Computed values

* gaseous SOCl2⁻, doublet, anion of: thionyl chloride: ωB97X-D3(BJ) Hirshfeld charge on S 0.26 e, Hirshfeld charge on O -0.28 e, Hirshfeld charge q(Cl) per atom -0.49 e, S Hirshfeld spin population 0.59, O Hirshfeld spin population 0.35, Hirshfeld ρs per Cl atom 0.03
* CF3CHCHC(CF3)O* → CF3CCHC(CF3)O* + H* on the Al-terminated θ-CuAl2(001) surface: harmonic transition-state theory on optB88-vdW//rev-vdW-DF2 (remark: the same calculation in rev-vdW-DF2 missed its lab check on barriers) log10(k1/s⁻¹), forward step, T = 200 °C -0.5, log10(k1/s⁻¹), forward step, T = 300 °C 2.0, log10(k1/s⁻¹), forward step, T = 400 °C 3.8, log₁₀ of the surface reaction probability per collision from the gas phase at 300 °C 0.0
* interfacial Ta at coincident Ru(0001)/3C-SiC(111) (Si-terminated), solute coverage 1 atom per 0.76 nm², 4:3 coincidence cell, 30° rotation, SiC strained 1.4% and 1.4%: RPBE (remark: the same calculation in r2SCAN missed its lab check; an idealized interface, with no sites tried inside the SiC; a lower, rearranged form on a fracture surface isn't counted) ΔW_sep per solute atom (Rice-Wang), solute on the Ru fracture surface, negative for embrittlement 0.47 eV
* tetragonal BaTiO3 (P4mm), Ru_i center: r2SCAN (remark: the perfect host is probably unstable at 0 K) net atomic charge of Ru from Bader analysis, defect charge state +4 1.61 e, net atomic charge of Ru from Bader analysis, defect charge state +3 1.36 e, net atomic charge of Ru from Bader analysis, defect charge state +2 1.03 e, net atomic charge of Ru from Bader analysis, defect charge state +1 0.72 e, net atomic charge of Ru from Bader analysis, defect charge state 0 0.46 e
* gas-phase reaction IrF4 → IrF3 + F: CCSD(T)//PBE0-D3(BJ) (remark: not checked against measurements; the program warned about an electronic state) BDE at 298 K 374.6 kJ mol⁻¹
* substitutional Bi_Ba at the 180° domain boundary on (100) in tetragonal BaTiO3, SrTiO3-clamped a and b axes, net charge +1 on the defect, crystal coordinates (0, 0, 0) in the non-polar parent cell, defect density on the wall 1 per 65 Å²: PBEsol on r2SCAN+rVV10 geometries (remark: not checked against measurements; the defect partly reverses its neighbours; uncorrected for its images' field, which can attract the wall) domain-wall binding energy of the defect (positive = bound) 0.001 eV, energy difference between the two domains (absolute value) 0.000 eV
* clean (100) face of silicon with p(2×2)-ordered buckled dimers, band of the umbrella of CH3 bonded to Si (3 modes per cell) at the reacting site after the step SiMe3Cl → SiMe3* + Cl*, 1.2 nm² supercell: rev-vdW-DF2 (remark: not checked against measurements; the product may have lower forms) IIR per cell (E ⊥ surface) 6.1 km/mol
* (101) surface of α-cristobalite SiO2 with 4.9 Q³ silanols per nm², reaction O-H* + GeMe4 → O-GeMe3* + CH4 (first ligand exchange), 1.63 nm² surface cell: RPBE//r2SCAN+rVV10 (remark: r2SCAN+rVV10 missed its lab check on barriers) reaction barrier with respect to the adsorbed initial state 1.81 eV, ΔETS (vs. separated reactants) 2.05 eV, activation barrier for the reverse reaction, starting from the adsorbed products 2.48 eV, overall activation energy (maximum energy increase from any state to any later state, including desorption) 2.05 eV
* InGaZnO4 (P2/m), P_O center, with an ordered cation distribution, O site with local environment 3 In + 1 Zn, mean neighbour distance 2.12 Å, net spin moment 0 μB when the charge is +7 and 1 μB when it is +6, in a metastable geometry when it is +6: HISS (remark: it has rearranged away from the named sites; one charge is never the lowest (negative U); an unsure charge correction; such values missed their lab check) ΔE_rel at q = +7, initial geometry q = +6 1.42 eV, Huang-Rhys parameter for charge state +7, from the relaxed geometry of charge state +6 68, effective phonon frequency ħΩ for charge state +7 in the +7/+6 configuration coordinate diagram 18 meV, effective phonon frequency ħΩ for charge state +6 in the +7/+6 configuration coordinate diagram 19 meV, emission FWHM at 0 K for hole capture in charge state +6 0.46 eV
* a-InGaZnO (In:Ga:Zn = 3:1:1), O atom (bonded to 3 In and 1 Ga; to 2 In and 1 Ga without the defect; 2.88 Å from the defect) at interstitial H (charge -1; as a hydroxyl; nearest metals In at 2.7 Å, In at 2.7 Å, In at 2.9 Å, In at 3.0 Å and Ga at 3.0 Å): r2SCAN (remark: not checked against measurements; a learned potential made the glass; metals trap two of the electrons, and in HSE06 such forms are almost never as stable as charge +1; without the cell's charged background, about 0.2 eV higher per unit of positive charge; with the core hole its sign may differ) initial-state oxygen 1s core-electron binding energy minus its mean value in the film without defects 0.56 eV, ΔEB(O 1s, initial state) with respect to the same site in the defect-free cell 0.27 eV
* H2 adsorbed on the Mo(110) surface at an ethylbenzene precoverage of 1.1 nm⁻², 1.75 nm² cell, PhEt: ethylbenzene: RPBE//rev-vdW-DF2 (remark: the same calculation in rev-vdW-DF2 missed its lab check on clean surfaces; it may split as it lands; the clean surface's cell may differ in width) shift in adsorption energy vs. the clean surface (positive if weaker) 0.01 eV
* cleavage of iodine from surface-bound AlH3I, with AlH3 and I both staying adsorbed, on Al3Ta(110) terminated by aluminum: r2SCAN+rVV10//rev-vdW-DF2 (remark: the same calculation in rev-vdW-DF2 missed its lab check) intrinsic activation energy of the surface step, from the adsorbed reactant 0.16 eV